r²SCAN with HSE06 band edges run on Mg2NbN3 (C2/c, no. 15), antisite Mg on the Nb sublattice finished: full width at half maximum of the emission band at 300 K for electron capture at charge -2 = 0.47 eV
r²SCAN with HSE06 band edges run on MgSnN2 (magnesium tin nitride) (I-42d, no. 122), missing N atom finished: full width at half maximum of the emission band at 300 K for electron capture at charge +2 = 0.39 eV
r²SCAN with HSE06 band edges run on HP2-silicon disulfide, substitutional B on the Si site, 4e Wyckoff site, (x, y, z) = (0.06, 0.14, 0.34) (remark: further charges may be stable) finished: full width at half maximum of the emission band at 300 K for electron capture at charge 0 = 0.43 eV
r²SCAN with HSE06 band edges run on Ca2Hf7O16 (R-3, no. 148), missing Ca atom finished: full width at half maximum of the emission band at 300 K for electron capture at charge -1 = 0.69 eV
r²SCAN with HSE06 band edges run on BaZrO3 (BZO) (R-3c, no. 167), missing Ba atom finished: full width at half maximum of the emission band at 300 K for electron capture at charge -1 = 0.61 eV
r²SCAN with HSE06 band edges run on MgCdO2 (R3m, no. 160), substitutional N on the O site, position 3a, x/a = 0, y/b = 0, z/c = 0.89 finished: emission linewidth at 300 K for hole capture by the -1 charge state = 0.41 eV
r²SCAN with HSE06 band edges run on 2H delafossite silver aluminum oxide, native O interstitial finished: full width at half maximum of the emission band at 300 K for electron capture at charge +1 = 0.40 eV
r²SCAN+rVV10 with HSE06 band edges run on Ge4Se9 (Pca21, no. 29), missing Ge atom, position 4a, x/a = 0.17, y/b = 0.81, z/c = 0.92 (remark: further charges may be stable) finished: emission linewidth at 300 K for hole capture by the -1 charge state = 0.51 eV
r²SCAN+rVV10 with HSE06 band edges run on Na3SmBr6 (R-3, no. 148), substitutional Hf on the Sm site finished: emission linewidth at 300 K for hole capture by the 0 charge state = 0.46 eV
r²SCAN with HSE06 band edges run on Al2AsP (P-4m2, no. 115), missing Al atom (remark: further charges may be stable) finished: full width at half maximum of the emission band at 300 K for electron capture at charge 0 = 0.28 eV
r²SCAN with HSE06 band edges run on BiCu3S3 (P212121, no. 19), substitutional Cr on the Cu site, position 4a, x/a = 0.06, y/b = 0.17, z/c = 0.6 finished: emission linewidth at 300 K for hole capture by the 0 charge state = 0.26 eV
r²SCAN with HSE06 band edges run on CaAl2O4 (P21/c), Ho on Ca's site, site 4e at 0.47 0.24 0.15 (remark: further charges may be stable) finished: emission linewidth at 300 K for hole capture by the 0 charge state = 0.86 eV
r²SCAN with HSE06 band edges run on zeta-niobia, substitutional Sn on the Nb site finished: full width at half maximum of the emission band at 300 K for electron capture at charge 0 = 0.69 eV
r²SCAN+rVV10 with HSE06 band edges run on W2SeS3 (Pm), S vacancy, site 1b at 0.33 0.5 0.24 finished: emission linewidth at 300 K for hole capture by the -1 charge state = 0.17 eV
r²SCAN+rVV10 with HSE06 band edges run on olivine-type Ca2SiSe4, substitutional Al on the Si site (remark: further charges may be stable) finished: full width at half maximum of the emission band at 300 K for electron capture at charge 0 = 0.41 eV
r²SCAN with HSE06 band edges run on layered perovskite Ca3Ti2O7, substitutional Al on the Ti site finished: full width at half maximum of the emission band at 300 K for electron capture at charge 0 = 0.69 eV